Calculated properties

PBEsol ΔSCF on r²SCAN+rVV10 geometries run on bare Cu(111), C atom (bonded to 2 C and Co, and to Cu of the surface) of intact adsorbed dicobalt hexacarbonyl tert-butylacetylene, coverage 0.67 per nm² (remark: not checked against measurements; partly dissociated, with a bond stretched by over 18%) finished: core-level C 1s binding-energy shift (relative to C bonded to 2 C and 2 Co in gaseous CCTBA, after adding the adsorbate-free surface's work function) = -2.10 eV
HSE06 run on α-quartz SiO2 (space group P3221), S on O's site next to Sn on Si's site, net spin 0 μB at charge +2 and 1 μB at charge +1, in a metastable form at charge +1 (remark: it has rearranged away from the named sites; one charge is never the lowest (negative U)) finished: transition level above valence band (+2/+1) = 2.07 eV, transition level below conduction band (+2/+1) = 5.75 eV
HSE06 run on HfO2/SiO2 on Si(110), O atom (bonded to 3 Hf at 2.00 to 2.43 Å; 2.7 Å from the defect's centre; 4.2 Å into the amorphous HfO2 from the SiO2/HfO2 interface nearest the channel's lower face) at an O vacancy (charge +2; 4.8 Å into the amorphous HfO2 from the SiO2/HfO2 interface nearest the channel's upper face) in a stack (remark: one small model of the interface; includes a wider rearrangement of the stack) finished: intrinsic-atomic-orbital (IAO) charge of O (ground state) = -0.79 e
harmonic transition-state theory on rev-vdW-DF2 run on decomposition of adsorbed SiF2N(CH3)2 to adsorbed N(CH3)2 and adsorbed SiF2 on Co/Si-terminated CoSi2(110) (remark: this method missed its lab check on barriers; the saddle has no imaginary mode on a rigid slab) finished: log10 of the forward rate constant in s⁻¹ (200 °C) = 6.2, log10 of the forward rate constant in s⁻¹ (300 °C) = 7.5, log10 of the forward rate constant in s⁻¹ (400 °C) = 8.3, log10 of the backward rate constant in s⁻¹ (300 °C, per site at unit coverages) = 7.9
DD-RSH-CAM run on Ge4SeS3 (space group P-1), Pd on Ge's site, an ordered alloy, on the 2i site with 2 S + 1 Se neighbours at a mean 2.48 Å finished: emission width at 300 K (hole capture at charge -2) = 0.40 eV
a mean-field microkinetic model on optB88-vdW//rev-vdW-DF2 (worse than guessing on published processes) run on ALD cycle of MoCp2Cl2 then O3 depositing Mo thermally on Mo(110), doses: 10 Pa for 2 s then 100 Pa for 10 s, with 5 s purges (remark: this model missed its lab check; the precursor already loosens a ligand as it lands; the model has no sink for the precursor's carbon, so any that stays limits growth; saturation is unsure, as dense layers rebuild the surface; no growth of Mo, with solid MoO2 favoured; that may be false, as this functional puts deposition too far uphill) finished: net Mo growth per cycle (300 °C) = 0.00 atoms/nm², net Mo growth per cycle (400 °C) = 0.00 atoms/nm²
r²SCAN+rVV10 run on a-HfO2 terminated by OH at an areal density of 6.7 nm⁻², gain peak (mostly the O-H stretch of weakly hydrogen-bonded OH bonded to two Hf) in the infrared difference spectrum (after less before, reacting groups only, field normal to the surface, 20 cm-1 line width) of the step O-H* + O-HfCl3* → (O)2HfCl2* + HCl (earlier: HfCl4 binds at O-H and loses Cl as HCl), 1.2 nm² cell (remark: such values missed their lab check in r2SCAN+rVV10; one small patch, and a learned potential made the glass; the product may have lower forms) finished: harmonic wavenumber = 3638 cm-1
r²SCAN+rVV10 run on otherwise H-covered Si(110), band of the bend of SiH bonded to Ge and two Si (2 modes per cell) at the reacting site after the step AsH3(g) → AsH2* + H* (at two bonded surface atoms (bare Ge and bare Ge)), 1.3 nm² cell (remark: the product may have lower forms) finished: harmonic wavenumber (intensity-weighted mean) = 631 cm-1, harmonic wavenumber with D in place of H = 475 cm-1
HSE06 run on sapphire (Al2O3), point defect Co_i, charge +2, spin 3/2, about Ci symmetry, nucleus: O with 4 Al at 1.90 to 2.09 Å and 1 Co at 1.98 Å, 1.98 Å from the atom with the most spin, mean of 2 alike finished: isotropic ¹⁷O hyperfine coupling a = -13.9 MHz, axial ¹⁷O hyperfine coupling b (A∥ = a + 2b) = -3.76 MHz, quadrupole coupling eQVzz/h of ¹⁷O = 1.90 MHz, field-gradient asymmetry η = 0.19, net spin on the atom (in its Voronoi cell) = 0.065 electrons, net s spin on the atom (in its PAW sphere) = 0.005 electrons
r2SCAN run on interstitial H near the interface of Al2O3 on cation-terminated In0.5Ga0.5As(001), 7.3 Å into the In0.5Ga0.5As from interface 1, the upper cation-terminated (001) face of In0.5Ga0.5As against Al2O3, bonded to 1 As at charge +1, bonded to 1 Ga at charge -1 (remark: one site in one model; the same calculation in HSE06 missed its lab check) finished: effective correlation energy U (charge 0) = -0.52 eV
r2SCAN run on Rh (space group Fm-3m), (111) cleavage through a layer of substitutional P on Rh sites, 4.0 P per nm² or 1 per 4 primitive cells of the plane, neutral cell, cut between atomic planes 2.19 Å apart, with P on the relaxed surface after cleaving finished: work function (of the face with P) = 4.90 eV
DD-PBE0 on HSE06 geometries run on monoclinic ZrO2 (space group P21/c), Nb on Zr's site next to Y on Zr's site, charge -1, spin 1/2, about C1 symmetry, nucleus: O with 3 Zr at 2.16 to 2.27 Å and 1 Nb at 2.17 Å, 2.17 Å from the atom with the most spin finished: isotropic ¹⁷O hyperfine coupling a = 1.47 MHz, axial ¹⁷O hyperfine coupling b (A∥ = a + 2b) = -3.01 MHz, quadrupole coupling eQVzz/h of ¹⁷O = -0.99 MHz, net spin on the atom (in its Voronoi cell) = 0.027 electrons